Task: estimate the r²SCAN result for In_Si + H near the HfO2/Si(001) interface (3.0 Å into the Si from interface 1, the upper (001) face of Si against HfO2) (remark: one site in one model; shallow levels aren't counted; its depth differs with its charge).
Answer: stable defect charge state q from VBM to CBM of Si 0.00 e

Q: What does r²SCAN give for a Si dangling bond (backed by three Si) with added OH near the interface of HfSiO4 on Si(001) (0.7 Å into the Si from interface 1, the upper (001) face of Si against HfSiO4) (remark: one site in one model; shallow levels aren't counted; a lower structure may be missing; its depth differs with its charge)?
A: The stable defect charge state q from VBM to CBM of Si is 0.00 e.

Task: estimate the HSE06 result for model 2 of an S-containing O vacancy near the interface of SiO2 on Si(001) (0.8 Å into the Si from interface 1) (remark: one site in one model; shallow levels aren't counted).
Answer: stable defect charge state q from VBM to CBM of Si 0.00 e

Task: estimate the r²SCAN result for a vacant O site near the interface of the Hf0.5Zr0.5O2/SiO2 stack on the (001) face of Si (3.6 Å into the amorphous Hf0.5Zr0.5O2 from interface 2, the first interface of SiO2 with Hf0.5Zr0.5O2, at a site bonded to 1 Hf + 3 Zr) (remark: one site in one model; shallow levels aren't counted; the defect moves or rebonds away from this site; a lower structure may be missing).
Answer: stable defect charge state q from VBM to CBM of Si 2 e

Task: estimate the TASK result for N_Si + H near the Si4O5N2/Si(001) interface (7.3 Å into the Si from interface 1) (remark: one site in one model; shallow levels aren't counted; the passivant doesn't stay bonded at the defect).
Answer: stable defect charge state q from VBM to CBM of Si 0.00 e

Task: estimate the r²SCAN result for an Si2=N• dangling bond near the Si3N4/Si(001) interface (3.3 Å into the amorphous Si3N4 from interface 2) (remark: one site in one model; shallow levels aren't counted).
Answer: stable defect charge state q from VBM to CBM of Si -1 e

Q: What does TASK give for an O vacancy near the interface of Al2O3 on Si(001) (0.5 Å into the amorphous Al2O3 from interface 2, the lower (001) face of Si against Al2O3, at a site bonded to 1 Al + 1 Si) (remark: one site in one model; shallow levels aren't counted)?
A: The stable defect charge state q from VBM to CBM of Si is 0.00 e.